Computed values

Hf4RuCu (P4/mmm); r²SCAN; ΔHf -0.32 eV per atom